Calculated properties

Compound & Symmetry & Functional & Result \\
\hline
rubidium magnesium manganese hydride Rb₂MgMnH₆ & #164 & HSE06 & largest magnitude of the magnetisation integrated over one Mn-centred atomic sphere 0.81 μ_B \\
nickel manganese iridium oxide Ni₂MnIrO₈ & #65 & r²SCAN+U & orbital-resolved DOS at E_F for Ni 3d (eV⁻¹ per Ni atom) 0.28; orbital-resolved DOS at E_F for Mn 3d (eV⁻¹ per Mn atom) 0.18; orbital-resolved DOS at E_F for Ir 5d (eV⁻¹ per Ir atom) 0.54; orbital-resolved DOS at E_F for O 2p (eV⁻¹ per O atom) 0.32 \\
Tl3YU2Te6 & C2/m & HSE06 & calculated bandgap 1.27 eV \\
molybdenum chromium boride Mo₂Cr₃B₂ & #12 & r2SCAN & mean atomic volume 11.0 Å³/atom \\